Simulation summary

crystal	case	functional	remark	result
HfO2(-111) (monoclinic), bare then modified, O ⟶ 2 F at 0.8 nm⁻²	recoil ejection of F from the surface, F knocked outward at 0° to the surface normal, no atom higher, 3 F-Hf bonds to the substrate, 1.31 nm² supercell at 0 K	r2SCAN+rVV10 on r2SCAN geometries	not checked against measurements	energy cost of removing a neutral fluorine atom with all atomic positions fixed 7.09 eV
(100) silicon substrate, originally bare with buckled dimers in a p(2×2) pattern, that has taken up 5.1 × 10¹⁴ Br atoms cm⁻²	recoil ejection of SiBr from the surface, T = 0 K, supercell area 1.18 nm², outward normal recoil of the whole SiBr species, with its Si atom 2.10 Å deeper than the topmost atom and 3 Si–Si bonds to the surface	RPBE on r2SCAN geometries	the same calculation in r2SCAN missed its lab check on differences between elements' cohesive energies	unrelaxed removal energy of neutral SiBr (all atoms fixed) 5.16 eV